Calculated properties

1. ScSnCl5 (Immm): WC conduction-band effective mass 0.72 mₑ
2. TiMnF6 (No. 225): WC (remark: doubtful) conduction-band effective mass 2.55 mₑ
3. MoSrO4 (No. 141): r2SCAN meta-GGA (remark: doubtful: two programs disagree under PBEsol) conduction-band effective mass 1.22 mₑ
4. Cd7HgS6Se2 (No. 156): PBEsol+D3(BJ) conduction-band effective mass 0.09 mₑ